Computed values

According to DFT (PBEsol), monoclinic Zn₂V₃O₈ (C2/m) has a DOS within ~0.4 eV of EF of 0.467 states/eV per atom, a spin polarization near the Fermi level of 48.16 % and a max. atomic spin moment ms of 0.734 μ_B. At the r2SCAN meta-GGA level, a neutral vacancy on the barium sublattice (VBa) (site 1 of 2) in trigonal Ba₃YFe₂O₉ (P3̄m1) (cell size N_atoms = 30) shows a DOS within ~0.4 eV of EF of 0.205 states/eV per atom, a spin polarization near the Fermi level of -2.39 %, a cell spin magnetic moment of 13.62 μ_B and a max. atomic spin moment ms of 2.856 μ_B. At the r2SCAN meta-GGA level, monoclinic Hf₂ZrTi₃N₆ (Cm) shows a DOS within ~0.4 eV of EF of 0.371 states/eV per atom. At the MS-B86bl level, As9Se2S4 (P-1) shows a DOS within ~0.4 eV of EF of 0.385 states/eV per atom. According to r2SCAN meta-GGA, Ga substituting for Al in MgZr6Al (P4/mmm) (1 in 4) has a DOS within ~0.4 eV of EF of 0.883 states/eV per atom. At the r2SCAN meta-GGA level, Ba3FeNb2O9 (P-3m1) (remark: doubtful) shows a DOS within ~0.4 eV of EF of 0.131 states/eV per atom. According to r2SCAN+SOC, tetragonal NbPd₁₄Au (P4/mmm) has a DOS within ~0.4 eV of EF of 1.017 states/eV per atom. At the BEEF-vdW level, a substitutional arsenic impurity at the germanium site (AsGe) (4-fold site) in orthorhombic Ca₂Cu₄PtGe₃ (C222) (1 out of 9) shows a DOS within ~0.4 eV of EF of 0.414 states/eV per atom. According to DFT (PBEsol), monoclinic Mn₂Co₃Pt₄Ni₃ (P2/m) has a DOS within ~0.4 eV of EF of 1.345 states/eV per atom, a spin polarization near the Fermi level of -10.77 % and a max. atomic spin moment ms of 3.186 μ_B. According to DFT (PBEsol), tetragonal La₂Ni₂GeSi (P4mm) has a DOS within ~0.4 eV of EF of 0.844 states/eV per atom. At the r2SCAN+rVV10 level, a substitutional tungsten impurity at the scandium site (WSc) (12-fold site) in cubic Sc₄O (Pm3̄m) (1 out of 32) shows a DOS within ~0.4 eV of EF of 1.277 states/eV per atom. At the r2SCAN+D3(BJ) level, a neutral vacancy on the zinc sublattice (VZn) (5-fold site) in tetragonal Ca₂Cu₄Zn₃Al (P4̄m2) (cell size N_atoms = 30) shows a DOS within ~0.4 eV of EF of 0.413 states/eV per atom. According to r2SCAN+rVV10, a substitutional bismuth impurity at the nickel site (Bi_Ni) in Cr3Si-type V₃Ni (1 out of 8) has a DOS within ~0.4 eV of EF of 1.233 states/eV per atom. At the vdW-DF2 level, orthorhombic PrNiON (Pmmm) shows a DOS within ~0.4 eV of EF of 0.958 states/eV per atom, a spin polarization near the Fermi level of 56.96 % and a max. atomic spin moment ms of 1.635 μ_B. According to r2SCAN meta-GGA, Ca3PdGa3Ge2 (P31m) has a DOS within ~0.4 eV of EF of 0.306 states/eV per atom. According to HISS, neutral gallium on the ruthenium site (GaRu) in rhombohedral Mg₂RuGa₃ (R3̄m) (cell size N_atoms = 24) has a DOS within ~0.4 eV of EF of 0.234 states/eV per atom. According to DFT-LDA, a substitutional arsenic impurity at the sulfur site (AsS) (next to 3 W) in rhombohedral TaWS₂Se₂ (R3m) (doped with 25% arsenic) has a DOS within ~0.4 eV of EF of 0.553 states/eV per atom. According to DFT-LDA, a substitutional iron impurity at the rhodium site (FeRh) in tetragonal Mg₄RhCu₃ (P4/mmm) (1 out of 4) has a DOS within ~0.4 eV of EF of 0.450 states/eV per atom, a spin polarization near the Fermi level of -15.38 %, a cell spin magnetic moment of 2.28 μ_B and a max. atomic spin moment ms of 2.243 μ_B. According to DFT (PBEsol), a neutral vacancy on the zirconium sublattice (VZr) (site 2 of 3) in rhombohedral Zr₆NbC₇ (R3̄m) (cell size N_atoms = 42) (remark: doubtful: the cell's symmetry or starting geometry may have kept it from a lower structure) has a DOS within ~0.4 eV of EF of 0.234 states/eV per atom. According to TASK, a substitutional gallium impurity at the aluminum site (GaAl) in monoclinic In₂Al (C2/c) (1 out of 8) has a DOS within ~0.4 eV of EF of 0.364 states/eV per atom. According to DFT-LDA, a neutral Sn interstitial in Ni7Sn8 (P2/m) (30-atom cell) has a DOS within ~0.4 eV of EF of 0.386 states/eV per atom. According to DFT (PBEsol), CoAgAl3 (P3m1) has a DOS within ~0.4 eV of EF of 0.314 states/eV per atom. At the LAK level, a substitutional carbon impurity at the nitrogen site (CN) in hexagonal HfZrN₂ (P6̄m2) (doped with 25% carbon) shows a DOS within ~0.4 eV of EF of 0.237 states/eV per atom. At the EV93 level, neutral indium on the barium site (InBa) in tetragonal BaCu₂InS₄ (I4̄2m) (cell size N_atoms = 32) (remark: doubtful: the average over energy may be far from the value at the Fermi level itself, and can even change the other way) shows a DOS within ~0.4 eV of EF of 0.356 states/eV per atom.